First-principles data

| Crystal | Case | Functional | Remark | Result |
|---|---|---|---|---|
| SiCl2_ad → SiCl_ad + Cl_ad on IrSi (011) (Si-terminated, axes b < a < c) | - | harmonic transition-state theory on RPBE//rev-vdW-DF2 | - | log₁₀ of the forward rate constant kf (s⁻¹) at 200 °C 9.9; log₁₀ of the forward rate constant kf (s⁻¹) at 300 °C 10.4; log₁₀ of the forward rate constant kf (s⁻¹) at 400 °C 10.8; log10 of the reverse rate coefficient in s⁻¹ per surface site at 300 °C, for unit coverages of the reacting species 8.0; log10 of the reactive sticking probability at 300 °C 0.0 |
| amorphous InGaZnO_x (In/Ga/Zn molar ratio 2/1/1) | O atom (bonded to 1 In, 1 Ga and 1 Zn; 3.50 Å from the defect) at interstitial H (charge +1; as a hydroxyl; nearest metals Zn at 2.4 Å, Ga at 2.5 Å, In at 2.6 Å, In at 2.7 Å and In at 2.7 Å) | r2SCAN | such values missed their lab check; a learned potential made the glass | nuclear quadrupole coupling constant C_Q of ¹⁷O 2.90 MHz; quadrupolar asymmetry parameter ηQ 0.72 |